{"formula": "ordered Sc0.5In0.5N", "sg": "P4/mmm", "case": "-1% uniaxial strain along [110]", "xc": "DFT (PBEsol)", "a [Å]": 3.207, "c [Å]": 4.617, "ρ_calc [g/cc]": 6.568, "average nearest-neighbor distance ⟨d_NN⟩ [Å]": 2.253, "shortest In–neighbor distance in the first coordination shell [Å]": 2.253, "distance from In to its farthest first-shell neighbor [Å]": 2.309}